First-principles data

When the Ti-Rh-Ir compound Ti2RhIr5 (space group Pbam, #55) is calculated with r2SCAN, the permittivity at 633 nm (ε1) is 21 and the permittivity at 633 nm (ε2) is 38.